Calculated properties

With PBE0-D3(BJ), we obtain for gaseous AsMe2(NHMe) a d_min(As-C), central atom to ligand of 1.957 angstrom, a maximum As-C distance between the central atom and its ligands of 1.969 angstrom, a d(As-N), centre to ligand of 1.852 angstrom, an IAO atomic charge at the As centre of 0.69 e and an atoms-in-molecules (AIM) charge of the central As atom of 1.11 e.
With ωB97X-D3(BJ), we obtain for gaseous AsEt2⁺ (singlet, cation of: diethylarsenic) a center-to-ligand d_min(As–C) of 1.910 angstrom, a largest As–C separation between centre and ligand of 1.930 angstrom and a C–As–C interatomic angle of 100 °.